[r2SCANh] In₃₁SbO₄₈ [R3, #146], spin-paired calculation: volume = 12.7 Å³ per atom
[DFT (r2SCAN)] La-Cu-Ga compound La₂Cu₇Ga₃ [P2/m, #10], (001) surface plane (remark: on the LaGa side of (001), C next to La, H to Ga and La): barrier to splitting adsorbed CH4 in r2SCAN = 1.05 eV, barrier to splitting gaseous CH4 in r2SCAN = 0.883 eV, transition-state energy for splitting CH4 in r2SCAN = 0.88 eV
[DFT (r2SCAN)] Mn₁₀Ge₃Si₃ [Amm2, #38]: volume = 13.3 Å³ per atom
[r2SCAN+rVV10] Na₄OBr₂ [I4/mmm, #139]: bulk modulus = 30 GPa